Calculated properties

Formula	Case	Method	Remark	Fermi contact hyperfine parameter a of ¹¹⁵In [MHz]	Axial hyperfine parameter b for indium-115 (with A∥ = a + 2b) [MHz]
c-indium sesquioxide	substitutional Ir on the In site (Ir_{In}), charge +3, spin 3/2, on the In site with 6 O at a mean 2.18 Å, about S6 symmetry, nucleus: In with 6 O at 2.12 to 2.29 Å, 6.11 Å from the atom with the most spin, mean of 6 alike	HSE06 hybrid DFT	the isotropic part lacks core polarization	-2.95	0.14